DFT results

monoclinic dibarium trisilicate in P21, monoclinic / DD-r2SCANH with spin-orbit coupling / excess of the least direct gap over the band gap by DD-r2SCANH: 0.00 eV
tetragonal ordered Mg0.25Cd0.25Zn0.5Te in I-42m, tetragonal / DD-r2SCANH with spin-orbit coupling / excess of the least direct gap over the band gap by DD-r2SCANH: 0.00 eV
Ca3SiO5 in I4/mcm / DD-r2SCANH / excess of the least direct gap over the band gap by DD-r2SCANH: 0.06 eV
johachidolite AlCaB3O7 / DD-r2SCANH / excess of the least direct gap over the band gap by DD-r2SCANH: 0.00 eV
monoclinic Bi2Se3O10 in C2/c, monoclinic / DD-r2SCANH with spin-orbit coupling / excess of the least direct gap over the band gap by DD-r2SCANH: 0.10 eV
orthorhombic Ba4B11O20F in Cmc21, orthorhombic / DD-r2SCANH with spin-orbit coupling / excess of the least direct gap over the band gap by DD-r2SCANH: 0.00 eV
triclinic Au7Ba4SbF32 in P1, triclinic / DD-r2SCANH with spin-orbit coupling / excess of the least direct gap over the band gap by DD-r2SCANH: 0.01 eV
orthorhombic calcium orthoplumbate in Pbam, orthorhombic / DD-r2SCANH with spin-orbit coupling / excess of the least direct gap over the band gap by DD-r2SCANH: 0.28 eV
tetragonal Ga3LiAs2Te2 in P-4m2, tetragonal / DD-r2SCANH with spin-orbit coupling / excess of the least direct gap over the band gap by DD-r2SCANH: 0.00 eV
PaSbO5 in C2/c / DD-r2SCANH with spin-orbit coupling / excess of the least direct gap over the band gap by DD-r2SCANH: 0.12 eV
BaLaGaO4 in P212121 / DD-r2SCANH with spin-orbit coupling / excess of the least direct gap over the band gap by DD-r2SCANH: 0.01 eV
rhombohedral GaZn3TlO6 in R3m, rhombohedral / DD-r2SCANH with spin-orbit coupling / excess of the least direct gap over the band gap by DD-r2SCANH: 0.00 eV
orthorhombic Sn2MgO5 in Cmcm, orthorhombic / DD-r2SCANH with spin-orbit coupling / excess of the least direct gap over the band gap by DD-r2SCANH: 0.17 eV
SrZn2As2 in P-3m1 / DD-r2SCANH with spin-orbit coupling / excess of the least direct gap over the band gap by DD-r2SCANH: 0.00 eV
orthorhombic WTaKO6 in Ima2, orthorhombic / DD-r2SCANH with spin-orbit coupling / excess of the least direct gap over the band gap by DD-r2SCANH: 0.23 eV
TeSe3O in P1 / DD-r2SCANH with spin-orbit coupling / excess of the least direct gap over the band gap by DD-r2SCANH: 0.28 eV